Calculated properties

At the PBE level, Li3CuC2O6 (space group #12) (P = 12 GPa) shows an electron effective mass of 1.46 m_e.
At the PBEsol level, CsRbPtCl6 (space group #216) shows an electron effective mass of 0.76 m_e.
At the PBEsol level, CuGaW2O8 (space group P2) (+1.5% biaxial strain in the (100) plane) (remark: doubtful) shows an electron effective mass of 1.47 m_e.
At the LDA level, W3MoS6Se2 (space group #44) (-2% (010) biaxial strain) (remark: doubtful) shows an electron effective mass of 0.46 m_e.
According to PBEsol, ScInAlN3 (space group #156) (under uniaxial strain of +1.5% in the [11-20] direction, other dimensions fixed) (remark: doubtful) has an electron effective mass of 0.57 m_e.
At the PBE level, LuNbO4 (space group P21) shows an electron effective mass of 1.78 m_e.
At the WC level, chalcopyrite ZnSnP2 (space group #122) shows an electron effective mass of 0.07 m_e.
According to PBEsol, Sr2Bi2O4BrCl (space group #38) has an electron effective mass of 0.62 m_e.
At the RPBE level, In2Ga4ScAlSe12 (space group #1) (+1.5% (010) biaxial strain) shows an electron effective mass of 0.18 m_e.
At the PBE+D3(BJ) level, Sr2MgSn2O7 (space group #113) shows an electron effective mass of 0.40 m_e.
At the SCAN level, YLuTa2O8 (space group P2) (-1.2% biaxial strain in the (010) plane) shows an electron effective mass of 1.80 m_e.
At the rSCAN level, HfZr3O8 (space group #38) shows an electron effective mass of 0.84 m_e.